DFT (LDA) run on half-Heusler PdMgSb(110) surface (space group F4̄3m), 11.1 Å thick film finished: average DOS within approximately ±0.2 eV of the Fermi level = 0.394 states/eV per atom
vdW-DF2 run on BiSc₂Se (space group R3m), neutral vacancy on the selenium sublattice, 28-atom host supercell finished: average DOS within approximately ±0.4 eV of the Fermi level = 0.691 states/eV per atom
r2SCAN0 run on ordered CsMgZn₃As₀.₅P₂.₅ (space group Fmm2) finished: calculated Eg = 2.2 eV
LC-ωPBE run on AlIn₂Sc₃N₆ (space group Pmm2) finished: calculated maximum bandgap in the neighbourhood of the Fermi energy = 7.416 eV, calculated HOMO-LUMO energy gap ΔEHL = 7.416 eV
PET-OMat-S (machine-learned potential) run on Ga3Al2P4Sb (space group Imm2) finished: enthalpy of formation = -0.4 eV per atom
DFT-HSE06 run on In₂Y₆N (space group Fm3̄m), substitutional germanium impurity at the indium site, 1/8 substitution finished: average DOS within approximately ±0.4 eV of the Fermi level = 0.662 states/eV per atom
DFT-PBEsol run on cubic SnO₂ (space group Pa3̄), substitutional sodium impurity at the tin site, 1/8 substitution finished: calculated maximum bandgap in the neighbourhood of the Fermi energy = 1.410 eV, calculated HOMO-LUMO energy gap ΔEHL = 0.000 eV [measured: undoped SnO2 (rutile, P42/mnm): band gap 3.5 eV]
HSEsol run on Nb₁₁Ta, (001)-oriented film, ≈15 Å thick, Nb → Ti substitution at the outermost Nb sites finished: average DOS within approximately ±0.2 eV of the Fermi level = 1.020 states/eV per atom
DFT-PBEsol run on orthorhombic PtSi, substitutional zirconium impurity at the platinum site, 6.25% Zr doping finished: average DOS within approximately ±0.4 eV of the Fermi level = 0.294 states/eV per atom
PBEsol+SOC run on CoRh₄(110) surface (space group I4/m), 4.2 Å thick film finished: average DOS within approximately ±0.2 eV of the Fermi level = 2.113 states/eV per atom, maximum local spin moment = 1.960 μ_B, magnitude of the largest atomic orbital magnetic moment = 0.077 μ_B
r2SCAN+D3(BJ)-ATM run on In₂GeTe (space group I4̄2d) finished: calculated maximum bandgap in the neighbourhood of the Fermi energy = 0.241 eV, calculated HOMO-LUMO energy gap ΔEHL = 0.241 eV
DFT-PBEsol run on ZrNbN2 (space group P63mc), neutral Zr-on-Nb antisite, 32-atom cell, from the pure elements finished: formation energy = -1.3 eV
DFT-PBEsol run on HgPb₂S₂I₂(010) surface (space group C2/m), 11.1 Å thick film finished: valence band maximum below the vacuum level = 5.7 eV
DFT-r2SCAN run on Y₃Ca₃As₂PS₃ (space group Cm) (remark: doubtful) finished: average electron effective mass = 0.31 m_e
MACE-MPA-0 (machine-learned potential) run on Pt₈Cr₂V (space group Immm) (remark: without LO-TO splitting) finished: top zone-centre optical mode = 232 cm⁻¹
DFT-PBEsol run on NbNi3 (space group Pmmn), (001) surface, 9.0 Å film finished: specific surface energy = 2.7 J/m2